DFT results

crystal; space group; functional; strongest IR peak position [cm⁻¹]; infrared intensity IIR of the strongest IR-active phonon [km/mol]; total infrared absorption intensity [km/mol]; highest polar LO phonon frequency [cm⁻¹]
CaAg2ZrF8; I-4, No. 82; r²SCAN; 363; 1444; 3470; 511